* O-deficient site (V_O) with added N close to the a-Al2O3/a-InGaZn4O7 interface, d_int = 0.1 Å (in a-Al2O3, from interface #1): r2SCAN (remark: one site in one model; not checked against measurements) binding energy (positive if bound) relative to a free N atom (charge +1 before and after) 4.34 eV, binding energy (positive if bound) relative to a free N atom (charge 0 before and after) 4.93 eV
* near-interfacial V_O defect with one N atom added, a-SiO2 on a-InGaZnO4, model #2, d_int = 1.7 Å (in a-SiO2, from interface #1): HSE06 (remark: one site in one model; not checked against measurements) binding energy (positive if bound) relative to a free N atom (charge 0 before and after) 5.52 eV, binding energy (positive if bound) relative to a free N atom (Fermi level at the CBM of amorphous InGaZnO4) 5.66 eV